We ran r2SCAN+rVV10 on an N atom (in a molecule with no bond to the surface; bonded to 2 H and C; accepting an H bond from O, donating an H bond to O) of intact adsorbed aniline on silicon (100) surface (2×1) whose dimers each carry one hydrogen atom and one OH group, with all the groups on the same side of the row (coverage 0.85 per nm²) and found that its shortest bond length N-H is 1.01 Å, its longest bond length N-H is 1.02 Å, its bond length N-C is 1.41 Å, its hydrogen-bond length from H to its acceptor (accepted from O) is 1.73 Å, its hydrogen-bond length from H to its acceptor (donated to O) is 1.98 Å and its height above the adsorbate-free surface's top heavy atom is 1.8 Å. We ran r2SCAN+rVV10 on a surface N atom (bonded to 2 H and Al, and to Al of the adsorbate; donating 2 H bonds to N; level with the adsorbate-free surface's top heavy atom) beside the adsorbed product of the step N-H* + AlEt3 → N-AlEt2* + C2H6 on (NH2 + H)/AlN(10-10) (one Al-NH2 bond per top Al, one N-H bond per top N) (coverage 1.08 per nm²) (remark: the product may have lower forms) and found that its shortest bond length N-H is 1.02 Å, its longest bond length N-H is 1.03 Å, its bond length N-Al is 1.88 Å, its bond length N-Al (to the adsorbate) is 1.96 Å and its shortest hydrogen-bond length from H to its acceptor (donated to N) is 2.15 Å. When an N atom (in C3H10N, which has no bond to the surface; bonded to 2 H and 2 C; donating 2 H bonds to O) of reacted HNEtMe (turned into C3H10N (with H from the slab, with no bond to the surface)) on α-cristobalite SiO2(101) with 4.9 Q³ silanols/nm² (coverage 0.61 per nm²) is calculated with r2SCAN+rVV10 (remark: other products may be lower), the shortest bond length N-H is 1.02 Å, the longest bond length N-H is 1.12 Å, the shortest bond length N-C is 1.47 Å, the longest bond length N-C is 1.49 Å, the shortest hydrogen-bond length from H to its acceptor (donated to O) is 1.43 Å and the height above the adsorbate-free surface's top heavy atom is 1.3 Å. We ran r2SCAN+rVV10 on a surface N atom (bonded to 2 H and Si, and to Ta of the adsorbate; donating 2 H bonds to N; level with the adsorbate-free surface's top heavy atom) beside intact adsorbed TaF5 on (0001) face of beta-Si3N4 bearing 6.0 NH2 and 6.0 NH species per square nanometre (coverage 0.67 per nm²) and found that its shortest bond length N-H is 1.02 Å, its longest bond length N-H is 1.03 Å, its bond length N-Si is 1.79 Å, its bond length N-Ta (to the adsorbate) is 2.23 Å and its shortest hydrogen-bond length from H to its acceptor (donated to N) is 1.95 Å.